NaGe30MoTe32 in R3m, No. 160; r2SCAN+rVV10; shear elastic modulus: 27 GPa; Young's modulus: 66 GPa
Cs2Sb3As3Te in P-1, No. 2; r2SCAN+rVV10; shear elastic modulus: 5 GPa; Young's modulus: 13 GPa
SnScBiO6 in P321, No. 150; r2SCAN+rVV10; shear elastic modulus: 76 GPa; Young's modulus: 198 GPa
AgPbZn2As3O12 in C2/c, No. 15; r2SCAN meta-GGA; shear elastic modulus: 31 GPa; Young's modulus: 84 GPa
V4Ga3NiO16 in P-1, No. 2; r2SCAN+U; shear elastic modulus: 61 GPa; Young's modulus: 153 GPa
CuSr2O2Cl in R-3m, No. 166; r2SCAN meta-GGA; shear elastic modulus: 21 GPa; Young's modulus: 55 GPa
ScW2Mo in P4/nmm; r2SCAN meta-GGA; shear elastic modulus: 82 GPa; Young's modulus: 209 GPa
Ba3Ge4S in I4/mcm, No. 140; r2SCAN meta-GGA; shear elastic modulus: 25 GPa; Young's modulus: 61 GPa